With GGA-PBEsol, we obtain for Al-site Zn (site 3 of 4) in rhombohedral Al₂PAs (space group R3, rhombohedral) (site fraction 1/16) a ΔE_sub of 0.90 eV.
With r2SCAN+SOC, we obtain for Al-site Pb in tetragonal LaYAl₂ (space group P4/mmm, tetragonal) (site fraction 1/16) a ΔE_sub of -0.26 eV.
With r2SCAN+D3(BJ)-ATM, we obtain for P-site S (next to 3 Ga and 1 In) in trigonal In₄Ga₄P₃As₅ (space group P3m1, trigonal) (site fraction 1/9) a ΔE_sub of 0.17 eV.
With r²SCAN, we obtain for In substituting for Hg in AgHg2AlSe4 (space group I-42m) (1 in 8) a ΔE_sub of -0.32 eV.
Calculations on Zr-site Ta in tetragonal ZrHg (space group P4/mmm, tetragonal) (site fraction 1/16) with r²SCAN yield a ΔE_sub of 1.23 eV.
Calculations on Sc-site Hf in C15 ScIr₂ (site fraction 1/8) with MS2 (remark: doubtful: it includes the strain energy of another functional's geometry) yield a ΔE_sub of 0.19 eV.
Calculations on Zr-site Ca in cubic Zr₄Co₇Ge₆ (space group Im3̄m, cubic) (site fraction 1/8) with GGA-PBEsol yield a ΔE_sub of 1.31 eV.
Calculations on Sn-site Cd in cubic Y₃SnC (space group Pm3̄m, cubic) (site fraction 1/8) with MACE-MPA-0 (machine-learned potential) yield a ΔE_sub of 1.47 eV.
With DFT-LDA, we obtain for Pb substituting for Zr (next to 6 C) in Zr8In2C3N3 (space group P-3m1) (1 in 24) (remark: doubtful: it includes the strain energy of another functional's geometry) a ΔE_sub of 7.79 eV.
Calculations on Hg-site Bi in orthorhombic Mg₃HgSe₄ (space group Pmn2₁, orthorhombic) (site fraction 1/4) with vdW-DF-cx (remark: doubtful: it includes the strain energy of another functional's geometry) yield a ΔE_sub of 1.39 eV.
Calculations on Fe substituting for Co (next to 8 Co and 4 Nb) in TaNbCo5Ni (space group P4/mmm) (1 in 20) with PET-OMat-S (machine-learned potential) yield a ΔE_sub of 0.28 eV.
With optB86b-vdW, we obtain for Bi-site Ti in rhombohedral GeBi₂Te₄ (space group R3̄m, rhombohedral) (site fraction 1/8) (remark: doubtful: it includes the strain energy of another functional's geometry) a ΔE_sub of -0.48 eV.
Calculations on As-site Sn in monoclinic Cd₃AsI₃ (space group Pm, monoclinic) (site fraction 1/4) with GGA-PBEsol (remark: doubtful) yield a ΔE_sub of 1.43 eV.
With vdW-DF2, we obtain for Ga substituting for Al (site 3 of 3) in RuNi4Al5 (space group P4/mmm) (1 in 20) a ΔE_sub of 1.03 eV.
With GGA-PBEsol, we obtain for N-site O (next to 1 Al) in trigonal In₃AlN₃P (space group P3m1, trigonal) (site fraction 1/12) a ΔE_sub of -2.00 eV.
Calculations on Ga-site Hg (site 2 of 3) in monoclinic GaAlO₃ (space group Cm, monoclinic) (site fraction 1/9) with HSE yield a ΔE_sub of 5.81 eV.
With HSE, we obtain for Ir-site Cu in trigonal SrLaIr₂Ga₂ (space group P3̄m1, trigonal) (site fraction 1/8) a ΔE_sub of 0.87 eV.
With TM, we obtain for B substituting for Ge in clinopyroxene MgGeO3 (space group C2/c) (1 in 8) (remark: doubtful: it includes the strain energy of another functional's geometry) a ΔE_sub of 0.75 eV.
Calculations on Si-site Sb in trigonal Mg₂SiO₄ (space group P3̄m1, trigonal) (site fraction 1/6) with r²SCAN yield a ΔE_sub of 7.09 eV.
With GGA-PBEsol, we obtain for In substituting for Pd (11-fold site) in Ca2Pd6Ga (space group C2/m) (1 in 24) a ΔE_sub of -0.33 eV.
Calculations on Ti-site Zr (site 1 of 2) in monoclinic NbTi₂SnS₈ (space group C2, monoclinic) (site fraction 1/8) with r²SCAN (remark: doubtful: it includes the strain energy of another functional's geometry) yield a ΔE_sub of -0.75 eV.
With DFT-LDA, we obtain for Te-site Bi in rhombohedral K₃TaSeTe₃ (space group R3m, rhombohedral) (site fraction 1/12) (remark: doubtful: it includes the strain energy of another functional's geometry) a ΔE_sub of 2.34 eV.
With GGA-PBEsol, we obtain for Nb-site Bi in double perovskite Sr₂AlNbO₆ (site fraction 1/4) a ΔE_sub of 7.77 eV.
Calculations on Co substituting for Ni in InNiSn (space group F-43m) (1 in 8) with r2SCAN+rVV10 yield a ΔE_sub of 0.76 eV.
With PET-OMat-S (machine-learned potential), we obtain for B-site Ge (site 1 of 2) in triclinic InAl₃B₂As₆ (space group P1, triclinic) (site fraction 1/4) a ΔE_sub of -1.31 eV.
Calculations on Si-site Nb in hexagonal Y₅Si₃ (space group P6₃/mcm, hexagonal) (site fraction 1/12) with PET-OMAD-S (machine-learned potential) yield a ΔE_sub of 3.36 eV.
With GGA-PBEsol, we obtain for W substituting for Si in In2Si2O7 (space group C2/m) (1 in 6) a ΔE_sub of 4.85 eV.
Calculations on O-site S (next to 3 Hf and 3 Zr) in rhombohedral Hf₃Zr₉O₄ (space group R32, rhombohedral) (site fraction 1/8) with r²SCAN (remark: doubtful) yield a ΔE_sub of 2.98 eV.
Calculations on Ga-site Zn in tetragonal In₂GaAlSb₄ (space group P4̄m2, tetragonal) (site fraction 1/4) with GGA-PBEsol yield a ΔE_sub of 0.45 eV.
With DFT-LDA, we obtain for Hg substituting for In (site 5 of 5) in In5Ga3TeSe7 (space group P3m1) (1 in 15) (remark: doubtful: it includes the strain energy of another functional's geometry) a ΔE_sub of 1.11 eV.
With r2SCAN+SOC, we obtain for Sb-site P in trigonal SrCu₂SnSb₂ (space group P3̄m1, trigonal) (site fraction 1/8) a ΔE_sub of -0.24 eV.
With r2SCAN+rVV10, we obtain for Ge-site As in trigonal Ca₃IrIn₃Ge₂ (space group P31m, trigonal) (site fraction 1/6) a ΔE_sub of -1.21 eV.